Calculations on a Ti atom (in a molecule with no bond to the surface; bonded to 4 Br) of intact adsorbed TiBr4 on amorphous SiO2 surface with OH at an areal density of 4.1 nm⁻² (surface coverage 0.69 nm⁻²) with r2SCAN+rVV10 (remark: one small patch, and a learned potential made the glass; the surface is metastable, as it has a lower form) yield a shortest bond length Ti-Br of 2.30 Å, a longest bond length Ti-Br of 2.36 Å and a height above the adsorbate-free surface's top heavy atom of 0.2 Å.